One CO molecule in Si32C16O48H32 supercell representing OSG (SiCOH) with one CH2 bridge per three oxygen bridges (at rest in the deepest energy well of a single cell, centered 3.36 Å from the closest atom of the undisturbed matrix, with a closest contact of 2.92 Å between C and H) was studied in r2SCAN+rVV10 (remark: the glass is a bond-switching model), where its harmonic vibrational frequency of the guest's highest mode with the glass atoms frozen equals 2190 cm^-1, its ω_harm of the guest (2nd highest mode, fixed host) equals 110 cm^-1, its 3rd highest harmonic frequency of the guest (host atoms fixed) equals 70 cm^-1, its 4th highest harmonic vibrational wavenumber of the guest in the rigid glass equals 60 cm^-1 and its 5th highest harmonic vibrational wavenumber of the guest in the rigid glass equals 40 cm^-1. One NH3 molecule in amorphous organosilicate dielectric (SiCOH) containing one -CH3 group per silicon atom (simulated as Si22C22O33H66) (guest at the transition state in a single cell's bottleneck, centred 1.5 Å from the closest atom of the undisturbed network, shortest nonbonded contact H···H = 2.00 Å) was studied in r2SCAN+rVV10 (remark: the glass is a bond-switching model; one of the path's saddles is unconfirmed, so the barrier may be too low), where its harmonic vibrational frequency of the guest's highest mode with the glass atoms frozen equals 3580 cm^-1, its ω_harm of the guest (2nd highest mode, fixed host) equals 3550 cm^-1, its 3rd highest harmonic frequency of the guest (host atoms fixed) equals 3440 cm^-1, its 4th highest harmonic vibrational wavenumber of the guest in the rigid glass equals 1640 cm^-1, its 5th highest harmonic vibrational wavenumber of the guest in the rigid glass equals 1630 cm^-1 and its 6th highest harmonic vibrational wavenumber of the guest in the rigid glass equals 1110 cm^-1. Within r2SCAN+rVV10, one NO molecule in glassy SiO2 (at rest in the deepest energy well of a single cell, centered 3.19 Å from the closest atom of the undisturbed matrix, with a closest contact of 2.97 Å between N and O) (remark: a learned potential made the glass; the search can miss sites where the gas takes an electron or reacts) is found to have a harmonic vibrational frequency of the guest's highest mode with the glass atoms frozen of 1980 cm^-1, an ω_harm of the guest (2nd highest mode, fixed host) of 120 cm^-1, a 3rd highest harmonic frequency of the guest (host atoms fixed) of 80 cm^-1, a 4th highest harmonic vibrational wavenumber of the guest in the rigid glass of 50 cm^-1 and a 5th highest harmonic vibrational wavenumber of the guest in the rigid glass of 50 cm^-1. One N2 molecule in methyl-terminated OSG (SiCOH) with Me/Si ≈ 0.67 (Si27C18O45H54 cell) (at the transition state in the bottleneck of one simulation cell, centered 1.8 Å from the nearest atom of the unperturbed glass, shortest contact N···H 2.45 Å) was studied in r2SCAN+rVV10 (remark: the glass is a bond-switching model; the gas only turns or shifts at the saddle; the top is approximate, as no saddle converged), where its harmonic vibrational frequency of the guest's highest mode with the glass atoms frozen equals 2490 cm^-1, its ω_harm of the guest (2nd highest mode, fixed host) equals 130 cm^-1, its 3rd highest harmonic frequency of the guest (host atoms fixed) equals 130 cm^-1, its 4th highest harmonic vibrational wavenumber of the guest in the rigid glass equals 120 cm^-1 and its 5th highest harmonic vibrational wavenumber of the guest in the rigid glass equals 100 cm^-1. Within r2SCAN+rVV10, one Xe atom in glassy Si4O5N2 (at rest in the deepest energy well of a single cell, centered 2.12 Å from the closest atom of the undisturbed matrix, with a closest contact of 3.06 Å between Xe and O) (remark: a learned potential made the glass; bonds of the glass change) is found to have a harmonic vibrational frequency of the guest's highest mode with the glass atoms frozen of 100 cm^-1, an ω_harm of the guest (2nd highest mode, fixed host) of 60 cm^-1 and a 3rd highest harmonic frequency of the guest (host atoms fixed) of 40 cm^-1. Within r2SCAN+rVV10, one triplet O2 molecule in H-free a-SiO_xC_y with 9 at.% C (cell composition Si42C10O64) (at one cell's bottleneck, in a ring of 7 Si and 7 O atoms, centred 2.36 Å from the nearest atom of the undisturbed glass, closest contact O to O 2.48 Å, at the transition state) (remark: the glass is a bond-switching model; the search can miss sites where the gas takes an electron or reacts) is found to have a harmonic vibrational frequency of the guest's highest mode with the glass atoms frozen of 1620 cm^-1, an ω_harm of the guest (2nd highest mode, fixed host) of 280 cm^-1, a 3rd highest harmonic frequency of the guest (host atoms fixed) of 230 cm^-1, a 4th highest harmonic vibrational wavenumber of the guest in the rigid glass of 180 cm^-1 and a 5th highest harmonic vibrational wavenumber of the guest in the rigid glass of 160 cm^-1. Within r2SCAN+rVV10, one CH4 molecule in BPSG with an atomic ratio B:P:Si = 3:2:14 (modeled as Si28B6P4O75) (at rest in the deepest energy well of a single cell, centered 2.93 Å from the closest atom of the undisturbed matrix, with a closest contact of 2.55 Å between H and O) (remark: the glass is a bond-switching model) is found to have a 13th highest harmonic vibrational wavenumber of the guest in the rigid glass of 140 cm^-1, a 14th highest harmonic vibrational wavenumber of the guest in the rigid glass of 100 cm^-1 and a 15th highest harmonic vibrational wavenumber of the guest in the rigid glass of 80 cm^-1.